First-principles data

Compound & Symmetry & Method & Real part of the dielectric constant at a wavelength of 633 nm & ε″(633 nm) \\
\hline
Zr2Pd5Pt & Pbam, no. 55 & r2SCAN & 33 & 41 \\